{"formula": "CrCo5As", "sg": "P4/mmm, No. 123", "case": "neutral arsenic vacancy, 28-atom cell", "xc": "r2SCAN meta-GGA", "density of states N(E) averaged over approximately EF ± 0.4 eV [states/eV per atom]": 1.050, "spin polarization around the Fermi energy [%]": -14.45, "total spin moment per cell [μ_B]": 30.39, "highest spin magnetic moment among all atomic sites [μ_B]": 1.710}